* Zn₂BiVO₆ in P-1, Ge on the Bi site, 1/4 substitution: vdW-DF-cx total spin moment m_s of the cell 1 Bohr magnetons, largest local magnetic moment (spin contribution) 0.492 Bohr magnetons